{"formula": "free-standing Hf0.5Zr0.5O2 slab (parent phase: monoclinic P21/c, orientation: (001), cation layers: 6)", "case": "Hf and Zr in alternate planes, 2×1 cell, bare, doped with 1 Y for Hf and 1 interstitial H per 53 Å² cell, dopants in the outermost cation layer at the face with the lower vacuum level before doping", "xc": "LDA on r2SCAN+rVV10 geometries", "remark": "the same calculation in r2SCAN+rVV10 missed its lab check", "E_seg(Y) relative to the slab's central layers (negative means segregation is preferred) [eV per Y]": -1.670}
{"formula": "6-atom aluminum cluster adsorbed on the α-cristobalite SiO2(101) surface bearing 2.4 trimethylsiloxy and 2.4 OH groups per nm²", "case": "energetically preferred flat adsorption geometry", "xc": "r2SCAN+rVV10", "remark": "the flat form isn't level", "minimum Al–Al distance within the cluster [angstrom]": 2.48, "shortest distance to a surface H atom [angstrom]": 3.06, "Hirshfeld-partitioned net spin moment on the supported cluster [Bohr magnetons]": 0.0, "adhesion energy relative to the free cluster frozen in its supported geometry (positive = bound) [eV]": 0.51}
{"formula": "RuTi", "sg": "Pm-3m", "case": "O trapped at a vacancy of Ru, O next to 1 Ru and 4 Ti", "xc": "r2SCAN+rVV10 on rescaled r2SCAN geometries", "remark": "not checked against measurements", "binding energy of interstitial oxygen to the vacancy excluding ZPE (positive for attraction) [eV]": 2.61, "O–vacancy binding energy (relative to interstitial O, positive for attraction, with r2SCAN ZPE correction) [eV]": 2.61}
{"formula": "amorphous In-Ga-Zn oxide (In:Ga:Zn = 3:1:1)", "case": "Ga atom (bonded to 4 O; 2.85 Å from the defect) at an O vacancy holding one H (charge -1; as H on metal; the missing O was bonded to 3 In and 1 Zn; nearest metals In at 2.0 Å, Zn at 2.2 Å, In at 2.3 Å, In at 2.3 Å and Ga at 3.0 Å)", "xc": "r2SCAN", "remark": "such values missed their lab check; a learned potential made the glass; it may ionize in a larger cell; metals trap two of the electrons, and in HSE06 such forms are almost never as stable as charge +1; includes a lasting rearrangement of the glass", "nuclear quadrupole coupling constant C_Q of ⁷¹Ga [MHz]": 17.5, "electric field gradient asymmetry parameter": 0.85}